Calculated properties

Calculations on an ordered monolayer of the carboxylic acid C13H26O2 (R-COOH → RCOO* + H*, R = dodecyl, H* on a surface anion) on clean AlN(10-10) surface (packing density 2.59 molecules/nm², 2 per supercell) with rev-vdW-DF2 (remark: not checked against measurements) yield an average reaction energy per adsorbate (uncoated surface and gas as reference, negative = favourable) of -5.35 eV and a monolayer formation energy per unit area from the uncoated surface and the gas (negative if favourable) of -13.9 eV/nm².

Calculations on an ordered monolayer of the carboxylic acid C12H25NO2 (R-COOH → RCOO* + H*, R = 11-aminoundecyl, H* on a surface anion) on bare wurtzite ZnO(10-10) (2.98 molecules per nm², 1 per cell) with BEEF-vdW on rev-vdW-DF2 geometries (remark: not checked against measurements) yield an average reaction energy per adsorbate (uncoated surface and gas as reference, negative = favourable) of -2.90 eV.

With r2SCAN+rVV10 on rev-vdW-DF2 geometries, we obtain for an ordered monolayer of the amine C18H39N (R-NH2 → RNH2*, R = octadecyl) on bare rutile SnO2(110) (packing density 2.33 molecules/nm², 1 per supercell) (remark: not checked against measurements; sensitive to the slab's thickness) an average reaction energy per adsorbate (uncoated surface and gas as reference, negative = favourable) of -3.66 eV.

Calculations on an ordered monolayer of the thiol C6H5F9S (R-SH → RS* + ½ H2, R = 1H,1H,2H,2H-perfluorohexyl) on unmodified aluminum (111) (packing density 3.63 molecules/nm², 1 per supercell) with rev-vdW-DF2 (remark: not checked against measurements; a thicker slab binds a little more weakly) yield an average reaction energy per adsorbate (uncoated surface and gas as reference, negative = favourable) of -1.65 eV and a monolayer formation energy per unit area from the uncoated surface and the gas (negative if favourable) of -6.0 eV/nm².

With r2SCAN+rVV10 on rev-vdW-DF2 geometries, we obtain for an ordered monolayer of the carboxylic acid C5H10O2 (R-COOH → RCOO* + ½ H2, R = butyl) on clean RuAl(110) surface (packing density 3.99 molecules/nm², 1 per supercell) (remark: not checked against measurements; r2SCAN+rVV10's magnetism here may be an artefact) an average reaction energy per adsorbate (uncoated surface and gas as reference, negative = favourable) of -1.63 eV and a work function Φ of the uncoated substrate of 4.80 eV.

Calculations on an ordered monolayer of the thiol C11H25NS (R-SH → RS* + ½ H2, R = 11-aminoundecyl) on clean TiN(100) surface (packing density 3.74 molecules/nm², 1 per supercell) with r2SCAN+rVV10 on rev-vdW-DF2 geometries (remark: not checked against measurements) yield an average reaction energy per adsorbate (uncoated surface and gas as reference, negative = favourable) of -2.29 eV and a work function Φ of the uncoated substrate of 2.80 eV.

Calculations on an ordered monolayer of the thiol C11H25NS (R-SH → RS* + ½ H2, R = 11-aminoundecyl) on unmodified copper (100) (packing density 3.94 molecules/nm², 1 per supercell) with optB88-vdW on rev-vdW-DF2 geometries (remark: not checked against measurements; without the metal adatoms that real thiolates bind) yield an average reaction energy per adsorbate (uncoated surface and gas as reference, negative = favourable) of -2.75 eV.

Calculations on an ordered monolayer of the carboxylic acid C12H22O2 (R-COOH → RCOO* + ½ H2, R = undec-10-enyl) on unmodified platinum (111) (packing density 3.75 molecules/nm², 1 per supercell) with optB88-vdW on rev-vdW-DF2 geometries (remark: not checked against measurements) yield an average reaction energy per adsorbate (uncoated surface and gas as reference, negative = favourable) of -1.44 eV.